Formula	Theory	Remark	Formation energy of the Cu vacancy [eV]	Formation energy of the Cu self-interstitial [eV]
volume diffusion of copper in its own lattice	r2SCAN+rVV10	the same calculation in r2SCAN missed its lab check	1.26	3.66